Computed values

Q: What does HSE06 on r2SCAN+rVV10 geometries give for zinc blende AlN with Be on 12.5% of the cation sites and Si on 12.5% of the cation sites (stress-free, one quasi-random Al36Be6Si6N48 cell) (remark: this method missed its lab check)?
A: The computed energy gap (counting any defect levels) is 3.94 eV.

Task: estimate the DFT-HSE06 result for a vacancy–H defect pair (V_O–H_i) in HfSiO4 [I4_1/amd, tetragonal] (charge -2, spin 1/2, about C1 symmetry).
Answer: summed spin population Σρ(H) 0.12 electrons, summed spin population Σρ(Hf) 0.55 electrons, summed spin population Σρ(O) 0.23 electrons and summed spin population Σρ(Si) 0.10 electrons

Task: estimate the DFT-r2SCAN result for a Ga atom (bonded to 5 O; 3.18 Å from the defect) at interstitial H (charge -1; as H on metal; nearest metals Ga at 1.5 Å, Ga at 1.9 Å, Ga at 2.9 Å, Ga at 3.2 Å and Ga at 3.3 Å) in amorphous-phase Ga2O3 (remark: not checked against measurements; a learned potential made the glass; usually not the lowest form at this charge; without the cell's charged background, about 0.2 eV higher per unit of positive charge; with the core hole its sign may differ).
Answer: initial-state Ga 1s core-level shift (CLS) from the mean Ga binding energy in the defect-free film 0.15 eV and initial-state gallium 1s core-electron binding energy minus that of the same atom without the defect -0.11 eV

Q: What does DFT-r2SCAN give for an O atom (of a hydroxyl; neighbours Zn at 1.99 Å (which has 4 O), In at 2.17 Å (6 O), In at 2.45 Å (6 O); H at 1.006 Å; 1.01 Å from the defect) at interstitial H (charge -1; as a hydroxyl; nearest metals Ga at 2.5 Å, Zn at 2.6 Å, Zn at 2.7 Å, In at 2.7 Å and Zn at 2.8 Å) in InGaZnO4 quenched into the amorphous state at 270 K ps⁻¹ (remark: not checked against measurements; a learned potential made the glass; it may ionize in a larger cell; metals trap two of the electrons, and in HSE06 such forms are almost never as stable as charge +1; includes a lasting rearrangement of the glass; without the cell's charged background, about 0.2 eV higher per unit of positive charge; with the core hole its sign may differ)?
A: The initial-state O 1s core-level shift (CLS) from the mean O binding energy in the defect-free film is 0.06 eV and the initial-state oxygen 1s core-electron binding energy minus that of the same atom without the defect is 0.52 eV.